DFT results

formula & symmetry & theory & magnetic moment [μB/atom] \\
\hline
hexagonal LiLuGe & #189 & r2SCAN meta-GGA & 0.00 \\
rhombohedral NaOsO3 & #167 & r2SCAN meta-GGA & 0.00 \\